First-principles data

r²SCAN predicts that RbLi5O6 (Imm2) has an average bond length from Li to its 6 closest atoms of 2.108 Å.
r²SCAN predicts that NaLiMgCl₄ (P2/m) has an average bond length from Li to its 6 closest atoms of 2.575 Å and an average bond length from Na to its 6 closest atoms of 2.780 Å.